First-principles data

When Ag in an interstitial position in wurtzite gallium mononitride (charge +2, spin 1/2, about Cs symmetry, nucleus: Ga with 4 N at 1.90 to 1.95 Å, 1.9 Å from the atom with the most spin) is calculated with HSE06 (remark: the isotropic part lacks core polarization), the isotropic ⁶⁹Ga hyperfine coupling a is -81.9 MHz and the axial ⁶⁹Ga hyperfine coupling b (A∥ = a + 2b) is -0.84 MHz.

When a Bi-on-Ga substitution in beta-gallium sesquioxide (charge +1, spin 1/2, on the Ga site with 6 O at a mean 2.00 Å, about Cs symmetry, nucleus: Ga with 4 O at 1.81 to 1.85 Å, 3.44 Å from the atom with the most spin, mean of 2 alike) is calculated with r²SCAN on HSE06 geometries (remark: the isotropic part lacks core polarization; in a test radical the isotropic part was over 25% off the all-electron value), the isotropic ⁶⁹Ga hyperfine coupling a is 20.6 MHz and the axial ⁶⁹Ga hyperfine coupling b (A∥ = a + 2b) is 2.04 MHz.

We ran DD-PBE0 on HSE06 geometries on W in an interstitial position in cubic gallium monoarsenide (charge +3, spin 3/2, about Td symmetry, nucleus: Ga with 4 As at 2.37 to 2.53 Å and 1 W at 2.69 Å, 2.69 Å from the atom with the most spin, mean of 4 alike) (remark: the isotropic part lacks core polarization) and found that its isotropic ⁶⁹Ga hyperfine coupling a is -33.0 MHz and its axial ⁶⁹Ga hyperfine coupling b (A∥ = a + 2b) is -0.28 MHz.

We ran HSE06 on a Cd-on-Ga substitution paired with a P monovacancy in zinc-blende gallium monophosphide in F-43m (charge +1, spin 1/2, about Cs symmetry, nucleus: Ga with 3 P at 2.31 to 2.32 Å, 4.3 Å from the atom with the most spin) (remark: this charge is never the stable one; the isotropic part lacks core polarization) and found that its isotropic ⁶⁹Ga hyperfine coupling a is 31.6 MHz and its axial ⁶⁹Ga hyperfine coupling b (A∥ = a + 2b) is 24.2 MHz.